| crystal | space group | system | functional | remark | result |
|---|---|---|---|---|---|
| PdSn₄(001) surface | Ccce, no. 68 | 9.8 Å thick film | r2SCAN | doubtful: it includes the strain energy of another functional's geometry | surface formation energy 0.7 J/m^2 |
| Hf₂TiC₃ | P-3m1, no. 164 | - | PBEsol | - | formation energy from the elements -1.0 eV per atom |